Relaxed structures from a DFT study of the etch step *Sn + *OH + HBr(g) → *Sn-Br + H2O(g) (HBr turning OH into H2O; once the site has reacted with 1 HBr) on bare rutile SnO2(110)

They can include metastable forms, forms that only their symmetry keeps from distorting, and reference structures, such as a clean host or a free molecule. Many lattices were held, and may come from another functional. Learned potentials proposed many of the starting structures, and made any amorphous part.

A slab (2 Br, 2 H, 96 O and 48 Sn atoms), relaxed in r2SCAN+rVV10 with the first 72 atoms held:
148
Lattice="11.7086 0 0 4.0184 10.9974 0 0 0 30" pbc="T T F"
O 7.163 0.916 6
O 9.784 2.749 6
O 12.405 4.582 6
O 3.318 6.415 6
O 5.939 8.248 6
O 8.56 10.081 6
Sn 5.852 0 7.164
Sn 8.473 1.833 7.164
Sn 11.095 3.666 7.164
Sn 13.716 5.498 7.164
Sn 4.628 7.331 7.164
Sn 7.25 9.164 7.164
O 9.682 0.104 7.285
O 4.644 1.728 7.286
O 12.303 1.937 7.285
O 7.265 3.561 7.286
O 3.216 3.77 7.285
O 9.886 5.394 7.286
O 5.837 5.603 7.285
O 12.507 7.226 7.286
O 8.458 7.436 7.285
O 3.42 9.059 7.286
O 11.079 9.269 7.285
O 6.041 10.892 7.286
Sn 11.706 0 7.57
Sn 2.619 1.833 7.57
Sn 5.24 3.666 7.57
Sn 7.861 5.498 7.57
Sn 10.482 7.331 7.57
Sn 13.104 9.164 7.57
O 7.163 0.916 8.616
O 9.784 2.749 8.616
O 12.405 4.582 8.616
O 3.318 6.415 8.616
O 5.939 8.248 8.616
O 8.56 10.08 8.616
O 11.706 0 9.556
O 2.619 1.833 9.556
O 5.24 3.666 9.556
O 7.861 5.499 9.556
O 10.482 7.332 9.556
O 13.103 9.165 9.556
Sn 7.163 0.916 10.634
Sn 9.784 2.749 10.634
Sn 12.405 4.582 10.634
Sn 3.317 6.415 10.634
Sn 5.939 8.248 10.634
Sn 8.56 10.081 10.634
O 9.226 0.756 10.745
O 5.099 1.077 10.744
O 11.847 2.589 10.745
O 7.72 2.91 10.744
O 2.76 4.421 10.745
O 10.341 4.743 10.744
O 5.381 6.254 10.745
O 12.962 6.576 10.744
O 8.002 8.087 10.745
O 3.875 8.409 10.744
O 10.623 9.92 10.745
O 6.496 10.242 10.744
Sn 1.308 0.916 10.898
Sn 3.929 2.749 10.898
Sn 6.551 4.582 10.898
Sn 9.172 6.415 10.898
Sn 11.793 8.248 10.898
Sn 14.414 10.081 10.898
O 11.706 0 12.166
O 2.619 1.833 12.166
O 5.24 3.666 12.166
O 7.861 5.498 12.166
O 10.482 7.331 12.166
O 13.104 9.164 12.166
O 7.201 0.917 12.727
O 12.391 4.546 12.727
O 3.331 6.452 12.727
O 8.52 10.081 12.727
O 9.797 2.73 12.756
O 5.925 8.268 12.756
Sn 5.852 0 13.955
Sn 13.715 5.499 13.955
O 4.693 1.679 14.107
Sn 8.487 1.846 14.062
Sn 11.078 3.657 14.062
O 3.186 3.834 14.106
O 12.536 7.163 14.107
Sn 4.644 7.341 14.062
Sn 7.235 9.152 14.062
O 11.029 9.318 14.106
O 9.654 0.15 14.206
Sn 2.639 1.847 14.207
O 12.269 1.979 14.206
O 7.303 3.508 14.152
O 9.922 5.34 14.153
O 5.8 5.657 14.151
O 8.42 7.489 14.152
O 3.453 9.019 14.208
Sn 13.083 9.15 14.208
O 6.068 10.847 14.207
Sn 11.706 0 14.252
Sn 5.244 3.669 14.259
Sn 7.861 5.499 14.263
Sn 10.478 7.329 14.259
O 7.137 0.896 15.328
O 12.432 4.599 15.328
O 3.29 6.398 15.328
O 8.585 10.1 15.328
O 9.781 2.753 15.44
O 5.943 8.242 15.441
O 2.724 1.907 16.212
O 12.996 9.093 16.212
O 5.237 3.664 16.285
O 7.859 5.502 16.282
O 10.484 7.335 16.285
O 11.705 0.001 16.368
Sn 7.158 0.907 17.314
Sn 12.415 4.584 17.313
Sn 3.307 6.414 17.313
Sn 8.564 10.091 17.314
O 9.195 0.739 17.475
Sn 1.432 1.003 17.497
O 11.874 2.613 17.474
Sn 9.78 2.754 17.53
Sn 5.941 8.244 17.531
O 3.847 8.386 17.47
Sn 14.29 9.995 17.498
O 6.527 10.259 17.473
O 5.133 1.024 17.632
O 7.72 2.825 17.568
O 2.722 4.473 17.635
O 10.421 4.713 17.568
O 5.301 6.285 17.574
O 13 6.525 17.632
O 8.002 8.173 17.576
O 10.588 9.973 17.636
Sn 6.552 4.583 17.726
Sn 9.171 6.414 17.726
Sn 3.971 2.779 17.766
Sn 11.751 8.219 17.767
O 2.596 1.818 18.86
O 5.263 3.678 18.939
O 7.863 5.496 18.893
O 10.466 7.311 18.94
O 13.125 9.18 18.861
O 11.705 0.001 19.07
H 11.227 0.686 19.636
H 4.493 10.314 19.637
Br 9.995 2.45 20.092
Br 5.72 8.55 20.093

A slab (2 Br, 95 O and 48 Sn atoms), relaxed in r2SCAN+rVV10 with the first 72 atoms held:
145
Lattice="11.7086 0 0 4.0184 10.9974 0 0 0 30" pbc="T T F"
O 7.163 0.916 6
O 9.784 2.749 6
O 12.405 4.582 6
O 3.318 6.415 6
O 5.939 8.248 6
O 8.56 10.081 6
Sn 5.852 0 7.164
Sn 8.474 1.832 7.164
Sn 11.095 3.666 7.164
Sn 13.716 5.498 7.164
Sn 4.628 7.331 7.164
Sn 7.25 9.164 7.164
O 9.682 0.104 7.285
O 4.644 1.728 7.286
O 12.303 1.937 7.285
O 7.265 3.561 7.286
O 3.216 3.77 7.285
O 9.886 5.394 7.286
O 5.837 5.603 7.285
O 12.507 7.226 7.286
O 8.458 7.436 7.285
O 3.42 9.059 7.286
O 11.079 9.269 7.285
O 6.041 10.892 7.286
Sn 11.706 0 7.57
Sn 2.619 1.833 7.57
Sn 5.24 3.666 7.57
Sn 7.861 5.498 7.57
Sn 10.482 7.331 7.57
Sn 13.104 9.164 7.57
O 7.163 0.916 8.616
O 9.784 2.749 8.616
O 12.405 4.582 8.616
O 3.318 6.415 8.616
O 5.939 8.248 8.616
O 8.56 10.08 8.616
O 11.706 0 9.556
O 2.619 1.833 9.556
O 5.24 3.666 9.556
O 7.861 5.499 9.556
O 10.482 7.332 9.556
O 13.103 9.165 9.556
Sn 7.163 0.916 10.634
Sn 9.784 2.749 10.634
Sn 12.405 4.582 10.634
Sn 3.318 6.415 10.634
Sn 5.939 8.248 10.634
Sn 8.56 10.081 10.634
O 9.226 0.756 10.745
O 5.099 1.077 10.744
O 11.848 2.589 10.745
O 7.72 2.91 10.744
O 2.76 4.422 10.745
O 10.341 4.743 10.744
O 5.381 6.254 10.745
O 12.962 6.576 10.744
O 8.002 8.087 10.745
O 3.875 8.409 10.744
O 10.624 9.92 10.745
O 6.496 10.242 10.744
Sn 1.308 0.916 10.898
Sn 3.93 2.749 10.898
Sn 6.551 4.582 10.898
Sn 9.172 6.415 10.898
Sn 11.793 8.248 10.898
Sn 14.414 10.081 10.898
O 11.706 0 12.166
O 2.619 1.833 12.166
O 5.24 3.666 12.166
O 7.861 5.498 12.166
O 10.482 7.331 12.166
O 13.104 9.164 12.166
O 7.197 0.93 12.73
O 12.38 4.554 12.73
O 3.305 6.438 12.716
O 5.924 8.268 12.722
O 8.543 10.099 12.715
O 9.789 2.741 12.757
Sn 5.86 0.01 13.967
Sn 13.703 5.494 13.967
Sn 4.623 7.333 13.992
Sn 7.249 9.168 13.991
O 4.687 1.68 14.133
Sn 8.49 1.852 14.072
Sn 11.07 3.656 14.072
O 3.179 3.832 14.112
O 5.791 5.666 14.122
O 12.537 7.169 14.133
O 8.414 7.499 14.122
O 11.033 9.324 14.111
O 9.656 0.153 14.198
Sn 2.628 1.844 14.229
O 12.265 1.978 14.198
O 7.297 3.515 14.165
O 9.917 5.347 14.165
O 3.46 9.016 14.193
Sn 13.089 9.16 14.23
O 6.068 10.839 14.192
Sn 11.703 0.005 14.274
Sn 5.238 3.675 14.255
Sn 7.856 5.506 14.257
Sn 10.474 7.336 14.254
O 7.148 0.882 15.327
O 12.441 4.584 15.327
O 3.312 6.41 15.326
O 5.942 8.242 15.333
O 8.565 10.083 15.324
O 9.788 2.742 15.45
O 2.682 1.865 16.243
O 13.051 9.115 16.244
O 5.199 3.722 16.276
O 7.812 5.568 16.273
O 10.442 7.389 16.275
O 4.023 10.986 16.396
Sn 7.155 0.913 17.314
Sn 12.409 4.588 17.314
Sn 3.308 6.417 17.314
Sn 5.941 8.242 17.316
Sn 8.558 10.089 17.312
O 10.41 4.751 17.449
O 9.173 0.757 17.524
O 11.864 2.638 17.523
O 7.687 2.846 17.452
Sn 1.4 1.001 17.616
O 5.127 1.028 17.595
Sn 9.761 2.78 17.572
O 2.723 4.486 17.636
O 5.321 6.328 17.65
O 12.996 6.531 17.595
O 7.952 8.167 17.65
O 3.898 8.38 17.56
O 10.573 9.976 17.634
Sn 14.303 10.023 17.617
O 6.513 10.209 17.56
Sn 3.97 2.786 17.745
Sn 6.557 4.583 17.725
Sn 9.167 6.409 17.724
Sn 11.743 8.223 17.744
O 2.66 1.829 18.886
O 5.259 3.69 18.925
O 7.852 5.51 18.889
O 10.453 7.32 18.924
O 13.091 9.124 18.886
Br 4.089 10.891 19.63
Br 9.707 2.868 20.079

A slab (2 Br, 95 O and 48 Sn atoms), relaxed in r2SCAN+rVV10 with the first 72 atoms held:
145
Lattice="11.7086 0 0 4.0184 10.9974 0 0 0 30" pbc="T T F"
O 7.163 0.916 6
O 9.784 2.749 6
O 12.405 4.582 6
O 3.318 6.415 6
O 5.939 8.248 6
O 8.56 10.081 6
Sn 5.852 0 7.164
Sn 8.473 1.833 7.164
Sn 11.095 3.666 7.164
Sn 13.716 5.498 7.164
Sn 4.628 7.331 7.164
Sn 7.25 9.164 7.164
O 9.682 0.104 7.285
O 4.644 1.728 7.286
O 12.303 1.937 7.285
O 7.265 3.561 7.286
O 3.216 3.77 7.285
O 9.886 5.394 7.286
O 5.837 5.603 7.285
O 12.507 7.226 7.286
O 8.458 7.436 7.285
O 3.42 9.059 7.286
O 11.079 9.269 7.285
O 6.041 10.892 7.286
Sn 11.706 0 7.57
Sn 2.619 1.833 7.57
Sn 5.24 3.666 7.57
Sn 7.861 5.498 7.57
Sn 10.482 7.331 7.57
Sn 13.104 9.164 7.57
O 7.163 0.916 8.616
O 9.784 2.749 8.616
O 12.405 4.582 8.616
O 3.318 6.415 8.616
O 5.939 8.248 8.616
O 8.56 10.08 8.616
O 11.706 0 9.556
O 2.619 1.833 9.556
O 5.24 3.666 9.556
O 7.861 5.499 9.556
O 10.482 7.332 9.556
O 13.103 9.165 9.556
Sn 7.163 0.916 10.634
Sn 9.784 2.749 10.634
Sn 12.405 4.582 10.634
Sn 3.317 6.415 10.634
Sn 5.939 8.248 10.634
Sn 8.56 10.081 10.634
O 9.226 0.756 10.745
O 5.099 1.077 10.744
O 11.847 2.589 10.745
O 7.72 2.91 10.744
O 2.76 4.421 10.745
O 10.341 4.743 10.744
O 5.381 6.254 10.745
O 12.962 6.576 10.744
O 8.002 8.087 10.745
O 3.875 8.409 10.744
O 10.623 9.92 10.745
O 6.496 10.242 10.744
Sn 1.308 0.916 10.898
Sn 3.929 2.749 10.898
Sn 6.551 4.582 10.898
Sn 9.172 6.415 10.898
Sn 11.793 8.248 10.898
Sn 14.414 10.081 10.898
O 11.706 0 12.166
O 2.619 1.833 12.166
O 5.24 3.666 12.166
O 7.861 5.498 12.166
O 10.482 7.331 12.166
O 13.104 9.164 12.166
O 7.213 0.911 12.727
O 12.393 4.534 12.726
O 3.329 6.464 12.727
O 8.51 10.086 12.727
O 9.803 2.721 12.76
O 5.919 8.277 12.76
Sn 5.852 0 13.949
Sn 13.716 5.499 13.95
O 4.696 1.682 14.093
Sn 8.488 1.847 14.072
O 7.304 3.51 14.147
Sn 11.076 3.657 14.071
O 3.19 3.837 14.092
O 9.921 5.34 14.147
O 5.801 5.657 14.147
O 12.532 7.16 14.092
Sn 4.647 7.34 14.071
O 8.419 7.487 14.148
Sn 7.235 9.15 14.073
O 11.026 9.315 14.093
O 9.66 0.145 14.233
Sn 2.647 1.853 14.195
O 12.271 1.972 14.233
O 3.451 9.025 14.234
Sn 13.075 9.144 14.196
O 6.062 10.851 14.234
Sn 11.706 0 14.258
Sn 5.247 3.67 14.26
Sn 7.861 5.498 14.266
Sn 10.475 7.326 14.261
O 7.124 0.903 15.322
O 12.431 4.612 15.323
O 3.291 6.385 15.323
O 8.598 10.094 15.322
O 9.78 2.756 15.445
O 5.943 8.24 15.446
O 2.766 1.939 16.192
O 12.957 9.056 16.193
O 5.248 3.672 16.287
O 7.862 5.498 16.285
O 10.476 7.323 16.288
O 15.725 10.996 16.475
Sn 7.149 0.915 17.312
Sn 12.411 4.594 17.312
Sn 3.312 6.402 17.313
Sn 8.574 10.081 17.312
O 9.175 0.708 17.383
O 11.909 2.619 17.392
O 3.816 8.377 17.397
O 6.547 10.288 17.385
Sn 1.489 1.041 17.451
Sn 9.804 2.718 17.55
Sn 14.234 9.954 17.452
O 5.132 1.024 17.632
O 7.734 2.822 17.583
O 2.723 4.47 17.633
O 10.42 4.698 17.589
O 5.303 6.296 17.586
O 12.999 6.526 17.635
O 7.991 8.174 17.579
Sn 5.921 8.275 17.55
O 10.591 9.972 17.631
Sn 6.562 4.589 17.735
Sn 9.162 6.406 17.735
Sn 3.991 2.792 17.77
Sn 11.731 8.205 17.771
O 2.606 1.822 18.858
O 5.274 3.683 18.948
O 7.862 5.498 18.908
O 10.448 7.314 18.949
O 13.117 9.175 18.859
Br 10.139 2.212 20.003
Br 5.598 8.769 20.006
